Calculated properties

When TiV5C4 (C2/m) is calculated with DFT-r2SCAN, the density of states at the Fermi level is 0.52 per eV per atom.
We ran DFT-r2SCAN on SrPtIn (P-62m, No. 189) and found that its density of states at the Fermi level is 0.52 per eV per atom.
When Rb<sub>2</sub>Sc<sub>2</sub>Bi<sub>2</sub>S (I4/mmm, No. 139) is calculated with r2SCAN+rVV10, the density of states at the Fermi level is 0.19 per eV per atom.
We ran r2SCAN+U on K<sub>3</sub>FeTe<sub>2</sub>O<sub>9</sub> (P-3m1, No. 164) and found that its density of states at the Fermi level is 0.032 per eV per atom.
We ran DFT-r2SCAN on Y<sub>2</sub>Co<sub>3</sub>Al (P6<sub>3</sub>/mmc, No. 194) and found that its density of states at the Fermi level is 0.59 per eV per atom.
We ran DFT-r2SCAN on Ti2NiIr9 (P4/mmm) and found that its density of states at the Fermi level is 0.89 per eV per atom.
When V6Ga2Al (P-1) is calculated with DFT-r2SCAN, the density of states at the Fermi level is 0.75 per eV per atom.
We ran DFT-r2SCAN on CaLa<sub>3</sub>Zn<sub>4</sub> (P4/mmm, No. 123) and found that its density of states at the Fermi level is 0.68 per eV per atom.
When La2Ni4As3P (P-4m2) is calculated with DFT-r2SCAN, the density of states at the Fermi level is 0.40 per eV per atom.
We ran DFT-r2SCAN on ZrPtAl<sub>5</sub> (P4/mmm, No. 123) and found that its density of states at the Fermi level is 0.31 per eV per atom.
We ran DFT-r2SCAN on Y<sub>3</sub>Cu<sub>4</sub>Al<sub>2</sub> (C2/m, No. 12) and found that its density of states at the Fermi level is 0.64 per eV per atom.
When Ti8CO4 (P-4m2) is calculated with DFT-r2SCAN, the density of states at the Fermi level is 0.71 per eV per atom.
When Sc<sub>2</sub>ZrIn<sub>3</sub> (P4/mmm, No. 123) is calculated with DFT-r2SCAN, the density of states at the Fermi level is 0.58 per eV per atom.
When Mg<sub>8</sub>InGa<sub>2</sub> (C2/m, No. 12) is calculated with DFT-r2SCAN, the density of states at the Fermi level is 0.33 per eV per atom.
When Nb<sub>4</sub>MoRh<sub>5</sub> (Pmmm, No. 47) is calculated with DFT-r2SCAN, the density of states at the Fermi level is 0.81 per eV per atom.
When WOs<sub>3</sub> (P6<sub>3</sub>/mmc, No. 194) is calculated with DFT-r2SCAN, the density of states at the Fermi level is 0.79 per eV per atom.